Simulation summary

| Formula | Case | Method | Remark | d_avg of the bonds involved in the stretching mode [Å] |
|---|---|---|---|---|
| OH-terminated amorphous SiO2 (4.1 OH nm⁻²) | band of the Si-O stretch of OH bonded to Hf and Si (one mode per cell) at the reacting site after the step O-H* + O-Hf(OMe)3* → (O)2Hf(OMe)2* + MeOH (earlier: Hf(OMe)4 monomer binds at O-H and loses OMe as MeOH), slab model with a cell area of 1.5 nm² | DFT (PBEsol) | one small patch, and a learned potential made the glass; the product may have lower forms | 1.687 |
| OH-terminated amorphous Al2O3 (7.2 OH nm⁻²) | band of the O-H stretch of OH bonded to Al (the lower in wavenumber of 2 such; one mode per cell) at the reacting site before the step O-H* + HfCl4 → O-HfCl3* + HCl, slab model with a cell area of 1.1 nm² | DFT (PBEsol) | one small patch, and a learned potential made the glass; other bonds also changed, which the equation doesn't show | 0.969 |